* Ca2YNbO6 (C2/m): r2SCAN ΔEf -3.4 eV per atom
* LiCe2AgO2Te2 (P-4m2): r2SCAN ΔEf -2.2 eV per atom
* Pb3GeO5 (P2_1): r2SCAN ΔEf -1.5 eV per atom
* Mg6Cd2Ga (P-62m): r2SCAN ΔEf -0.1 eV per atom
* SrMnRhAs2 (I-4m2): r2SCAN ΔEf -0.8 eV per atom
* In5Bi6 (Immm): r²SCAN+rVV10 ΔEf 0.1 eV per atom
* Na3CuSnSe4 (P21/c): r²SCAN+rVV10 ΔEf -0.9 eV per atom
* Cr2Mn4Al3C3 (C2/c): r2SCAN ΔEf -0.2 eV per atom
* YbOs2Al10 (Cmcm): r2SCAN ΔEf -0.5 eV per atom
* Mg16Al12Ge (R3m): r2SCAN ΔEf 0.0 eV per atom
* K2Tl2CdCl6 (C2/m): r²SCAN+rVV10 ΔEf -1.6 eV per atom
* Cs2Pb(CO3)2 (R-3m): r2SCAN ΔEf -1.7 eV per atom
* NiIr2Ga3 (P-3m1): r2SCAN ΔEf -0.4 eV per atom
* ScCoRhGa (F-43m): r2SCAN ΔEf -0.7 eV per atom
* CrPd5Ag2 (I4/mmm): r2SCAN ΔEf -0.1 eV per atom
* Cs4CaCd3Br12 (Im-3m): r²SCAN+rVV10 ΔEf -1.7 eV per atom
* Cs2Ba2USe6 (C2/m): r²SCAN+rVV10 ΔEf -1.7 eV per atom
* Pt2CuIn4 (R-3m): r2SCAN ΔEf -0.4 eV per atom
* BaCuZn2 (R-3m): r2SCAN ΔEf -0.2 eV per atom
* HfNb2Ru5B2 (Cmmm): r2SCAN ΔEf -0.6 eV per atom
* Sr2LaGa11O20 (Cm): r2SCAN ΔEf -2.4 eV per atom
* BaZnSbF7 (P21/c): r2SCAN ΔEf -3.0 eV per atom
* CsTlSb (P-1): r²SCAN+rVV10 ΔEf -0.4 eV per atom
* TiTeSe (P21/m): r²SCAN+rVV10 ΔEf -1.1 eV per atom